With SOGGA, we obtain for a neutral Sb vacancy defect (9-fold site) in SbZr (Cmcm, orthorhombic) (36-atom simulation cell, Sb-rich chemical potentials) (remark: doubtful: it includes the strain energy of another functional's geometry) a formation energy of 3.6 eV.
With DFT-PBEsol, we obtain for a Pd₄RuSc₅(110) slab (P4/mmm, tetragonal) (film 6.9 angstroms in thickness) a surface energy of 1.5 J/m2.
Calculations on a free-standing 2D crystal of AlCl₆In (C2, monoclinic) (number of layers: 4) with HSE06+D3 yield a calculated band gap of 5.3 eV.
Calculations on HgLaPd₃Rh (R3m, rhombohedral) with BEEF-vdW yield a formation energy of -0.5 eV/atom.
Calculations on the (10-10) surface of Zr2N (P-3m1) (11.3 Å film) with DFT-PBEsol yield a density of states within about 0.2 eV of the Fermi level of 1.093 states/eV per atom.
With DFT-r2SCAN, we obtain for a (101) film of CrAl4 (about 12 Å thick ({215} on the underlying tetragonal axes)) a magnetic moment of 0.6 μB/atom.
With DFT-PBEsol, we obtain for AuLa (Pnma, orthorhombic) a calculated band gap of 0.0 eV.
With PET-OMAD-S (machine-learned potential), we obtain for a Li dopant on an Ag site (next to 9 Ag and 1 Sc) in Ag₅Sc (P4/mmm, tetragonal) (substitution level 1/20) a substitution energy of -0.4 eV.
Calculations on a Cd₃Mg₂S₂Se₃(010) slab (Cm, monoclinic) (film 4.2 angstroms in thickness) with DFT-HSE06 yield a calculated smallest direct gap of 3.417 eV.
With DFT-r2SCAN, we obtain for Co₂Ni₂Pd₃ (R3m, rhombohedral) a density of states within about 0.4 eV of the Fermi level of 1.039 states/eV per atom, a spin polarisation near the Fermi level of -70.85 % and a largest spin moment on one atom of 2.127 μB.
With DFT-HSE06, we obtain for wurtzite aluminum arsenide a hole mass (harmonic mean over directions) of 0.317 m_e and a median energy of the optical transitions of 5.155 eV.
Calculations on Al₄GdGe₂Ni (R3̄m, rhombohedral) with BEEF-vdW (remark: doubtful) yield a spin polarisation near the Fermi level of -17.27 %.